{"compound": "TiSeF8", "space_group": "P-1", "method": "r2SCAN+rVV10", "V/N [Å³ per atom]": 16.0}